Simulation summary

Compound  Space group  Case  Theory  Remark  Result  experiment
orthorhombic MgZn3Se3Te  Amm2  -  PBEsol  doubtful  static dielectric constant 10  -
C6H13ClN2  Cmc21  at 2 GPa  TASK  -  theoretical smallest direct gap 6.479 eV  -
trigonal In3Ga4BSb8  P3m1  uniaxial strain ∥ [11-20]: -2.4%  r2SCAN  -  mean transverse strain 0.562 %  -
monoclinic Cu2Ni3Sn2  Cm  -  r2SCAN  -  lattice constant a 11.78 Å; lattice constant b 3.904 Å; lattice constant c 4.926 Å; density 8.509 g/cm³; mean distance to the nearest neighbour 2.457 Å; β of the conventional cell 111.4 °  -
trigonal PtNiCu2Al6  P3m1  -  PET-OMat-S (machine-learned potential)  -  elastic constant C44 65.05 GPa; Poisson's ratio (Hill average) 0.256; longitudinal speed of sound in a polycrystal 5.945 km/s; transverse speed of sound in a polycrystal 3.405 km/s; elastic Debye temperature 456.6 K  -
tetragonal Nb5Cu2  I4/mmm  -  r2SCAN  -  volume 16 Å³/atom  -
monoclinic Hf3TiRh4Ge4  Pm  -  HSE06  -  volume 16 Å³/atom  -
orthorhombic C4H10N2O4  Pccn  biaxially strained by -1% in the (010) plane  r2SCAN+D3(BJ)-ATM  -  energy relative to the unstrained cell 0.170 meV/atom; mean in-plane stress, positive in tension -0.319 GPa  -
orthorhombic Li2PbO3  Cmc2_1  -  PBEsol  -  electron effective mass 0.45 m_e  -
rhombohedral Y5Zr3N8  R-3m  -  PET-MAD-S 1.6 (machine-learned potential)  -  formation energy -2.0 eV/atom  -
trigonal YCu3P2  P-3m1  -  r2SCAN  -  lattice constant a 3.953 Å; lattice constant c 6.598 Å; density 6.350 g/cm³; mean distance to the nearest neighbour 2.456 Å  -
SbAl3N2P2  P3m1  -  LDA  -  density of states within about 0.2 eV of the Fermi level 0.198 states/eV per atom  -
trigonal Ti3VC2P2  P-3m1  -  PBEsol  -  bulk modulus 210 GPa  -
tetragonal UOS  P4/nmm  -  PBEsol  doubtful: differences from other cells or methods may come from unequal k-meshes, smearings or other settings  largest spin moment on one atom 1.554 μB  ordered moment = 1.9 μB (for U, 4.2 K)
orthorhombic TaCo  Cmcm  -  r2SCAN  -  density 14.15 g/cm³; mean distance to the nearest neighbour 2.529 Å; lattice constant a 3.014 Å; lattice constant b 9.484 Å; lattice constant c 3.938 Å; mean distance from the Co site to its 11 nearest neighbours 2.655 Å  -
rhombohedral TaMoSi2  R-3m  -  PBEsol  -  density of states within about 0.2 eV of the Fermi level 0.892 states/eV per atom; mean Fermi velocity 3.768 10⁵ m/s  -
rhombohedral CsScSSe  R3m  -  PBEsol  -  bulk modulus 47 GPa  -
orthorhombic Gd2Ni8SiGe  Immm  -  r2SCAN  -  theoretical band gap 0.0 eV  -
orthorhombic Zr2TiRh3  Immm  -  TM  doubtful: it includes the strain energy of another functional's geometry  formation energy -0.8 eV/atom  -
orthorhombic La5Bi4Sb  Immm  -  PET-OMat-S (machine-learned potential)  -  bulk modulus 47 GPa  -
monoclinic MoWCo3  Cc  -  PBEsol  -  density 12.48 g/cm³; mean distance to the nearest neighbour 2.367 Å; lattice constant a 5.033 Å; lattice constant b 8.167 Å; lattice constant c 6.418 Å; β of the conventional cell 112.9 °  -
orthorhombic Rb2TlBr3  Immm  -  PBEsol  -  volume 38 Å³/atom  -
Nb2AlN  P63/mmc  -2.4% biaxial strain in the (10-10) plane  HSE06  -  density of states within about 0.2 eV of the Fermi level 0.198 states/eV per atom; energy relative to the unstrained cell 18.64 meV/atom; mean in-plane stress, positive in tension -9.023 GPa  -
monoclinic NaInAs  C2/m  -  MACE-MPA-0 (machine-learned potential)  without LO-TO splitting  highest zone-center phonon 183 cm-1  -